crystal & space group & system & observed & method & remark & result \\
\hline
TiTaCN & R3m & - & - & DFT (PBEsol) & - & density of states N(E) averaged over approximately E$_F$ ± 0.4 eV 0.323 states/eV per atom \\
BiSbSeTe$_2$ & P2/m & isolated sheet, thickness of 2 layers & - & r2SCAN+D3(BJ) & - & ionization energy 5.10 eV \\
monazite-type strontium chromate & - & (001) surface plane, 10.3 Å slab & - & DFT (PBE) & doubtful: it includes the strain energy of another functional's geometry & specific surface energy 0.25 J/m^2 \\
Ga4AlSb5 & Imm2 & - & - & r2SCAN meta-GGA & - & mean atomic volume 29.0 Å³/atom \\
Hf$_3$Zr$_3$C$_2$N$_4$ & Pm & - & - & DFT-LDA & - & theoretical band gap E$_g$ 0.00 eV \\
Hf2TiSnO8 & P2 & - & - & PBEsol+U & doubtful: it includes the strain energy of another functional's geometry & mixing energy relative to HfTiO$_4$ and HfSnO$_4$ in the P2/c structure 10.59 meV/atom \\
InP (indium phosphide) & P4/nmm & - & - & PBE+D3 & doubtful & DOS at E$_F$ 0.237 states/eV per atom \\
orthorhombic cesium lead bromide & - & - & - & AM05 & - & formation energy from the elements -1.49 eV per atom \\
zinc cadmium phosphide ZnCdP$_4$ & F222 & - & - & PBE+D3 & - & mixing energy relative to CdP$_2$ and ZnP$_2$ in the I4122 structure 0.330 meV/atom \\
BiSbTe3 & - & Si substituting for Sb in a sheet, under +0.8% of biaxial strain in its plane, 25% Si & - & DFT (PBEsol) & doubtful: the moment doesn't fit the electron count, so bands are partly filled on this k-mesh & cell spin magnetic moment 0.778 μ_B; highest spin moment of any atom 0.102 μ_B \\
Ga2PAs & P3m1 & (11-20) surface, 5.9 Å film & - & DFT-LDA & - & specific surface energy 0.83 J/m^2 \\
lead tin selenide PbSn$_4$Se$_5$ & I4/mmm & - & - & DFT-LDA & - & mean atomic volume 25.9 Å³/atom \\
BaCP$_2$ & R$\bar{3}$m & (10$\bar{1}$0) surface plane, 4.5 Å slab & - & DFT (PBE) & doubtful: it includes the strain energy of another functional's geometry & specific surface energy 0.20 J/m^2 \\
CuPt-type InGaAs$_2$ & - & - & - & MS2 & - & theoretical E$_{gap}$ (HOMO-LUMO) 0.058 eV \\
spinel cadmium indate & Fd$\bar{3}$m & - & - & HSE06@PBE & - & theoretical band gap E$_g$ 2.31 eV \\
NbMoS$_2$Se$_2$ & P$\bar{6}$m2 & - & - & rev-vdW-DF2 & - & cell parameter a 3.314 Å; lattice parameter c 12.49 Å \\
WC-type niobium nitride & - & (11$\bar{2}$0) surface plane, 5.9 Å slab & - & r2SCAN meta-GGA & - & density of states N(E) averaged over approximately E$_F$ ± 0.2 eV 0.574 states/eV per atom \\
Si$_2$CGe & P6$_3$mc & P$_{\mathrm{C}}$, site fraction 1/8 & - & PET-OMAD-S (machine-learned potential) & - & substitution energy -0.64 eV \\
lithium scandium bismuth sulfide Li$_2$ScBiS$_4$ & C2/m & - & - & MACE-MPA-0 (machine-learned potential) & - & lowest zone-center optical phonon frequency (negative if imaginary) 65.61 1/cm \\
PtZn$_2$ intermetallic & Fm$\bar{3}$m & Au$_{\mathrm{Pt}}$, site fraction 1/8 & - & r2SCAN meta-GGA & - & density of states N(E) averaged over approximately E$_F$ ± 0.4 eV 0.310 states/eV per atom \\
LiNbO3 & C2/c & (001) surface, 9.8 Å film & bulk LiNbO3 (R3c): smallest direct gap = 3.8 eV (single crystal, optical absorption) & r2SCAN+D3(BJ)-ATM & - & theoretical minimum direct band gap 3.237 eV \\
Fe$_2$CoNi intermetallic & Imm2 & (100) surface plane, 3.7 Å slab & - & DFT-LDA & doubtful: it includes the strain energy of another functional's geometry & specific surface energy 3.15 J/m^2 \\
Co2Ni2PtCuAl6 & Pmm2 & - & - & DFT (PBE) & doubtful: it includes the strain energy of another functional's geometry & mixing energy relative to Co$_2$Ni$_3$CuAl$_6$ and Co$_2$Pt$_3$CuAl$_6$ in the Pmm2 structure 9.703 meV/atom \\
W$_2$SSe$_2$Te & P3m1 & - & - & r2SCAN meta-GGA & - & theoretical widest band gap in the vicinity of the Fermi level 0.617 eV; theoretical E$_{gap}$ (HOMO-LUMO) 0.617 eV \\
alpha-molybdenum trioxide & Pnma & isolated sheet, 1L & - & rev-vdW-DF2 & - & m$_e$* 0.60 m_e \\
ZnCd3O4 & Pm-3m & - & - & r2SCAN meta-GGA & - & ρ$_{calc}$ 7.851 g/cm3; average nearest-neighbor distance 2.311 Å; cell parameter a 4.621 Å; average distance from Cd to its 6 nearest neighbors 2.311 Å; average distance from Zn to its 6 nearest neighbors 2.311 Å \\
Mg5AlIn & C2/m & - & - & DFT (PBE) & - & average distance from In to its 10 nearest neighbors 3.079 Å; average distance from Al to its 10 nearest neighbors 2.972 Å \\
titanium tin sulfide TiSnS$_4$ & P2/m & Ga$_{\mathrm{Sn}}$, site fraction 1/4 & - & PET-OMat-S (machine-learned potential) & doubtful: it includes the strain energy of another functional's geometry & substitution energy 0.39 eV \\
cubic VFeSb & - & (110) surface plane, 10.2 Å slab & - & DFT-LDA & doubtful & E$_{vac}$ − E$_F$ 4.55 eV \\
TaMoCN & R3m & - & - & DFT (PBE) & - & density of states N(E) averaged over approximately E$_F$ ± 0.4 eV 0.364 states/eV per atom \\
magnesium zinc oxide MgZnO$_2$ & Pmc2$_1$ & V$_{\mathrm{Mg}}^{×}$, supercell size: 32 atoms & Mg0.5Zn0.5O (alloy): band gap = 4.5 eV (film) & vdW-DF-C09 & - & theoretical widest band gap in the vicinity of the Fermi level 2.168 eV; theoretical E$_{gap}$ (HOMO-LUMO) 0.000 eV \\
Fe$_9$CoPt$_2$ intermetallic & P2/m & V$_{\mathrm{Pt}}^{×}$, supercell size: 24 atoms & - & DFT (PBEsol) & - & density of states N(E) averaged over approximately E$_F$ ± 0.4 eV 0.815 states/eV per atom; near-E$_F$ spin polarization -35.91 %; cell spin magnetic moment 52.84 μ_B; highest spin moment of any atom 2.821 μ_B \\